According to BEEF-vdW, the tetragonal magnesium mercury selenide MgHg<sub>4</sub>Se<sub>5</sub> (100) surface (I-4m2) (film 6.5 angstroms in thickness) (remark: doubtful: it includes the strain energy of another functional's geometry) has a γ<sub>surf</sub> of 0.26 J/m².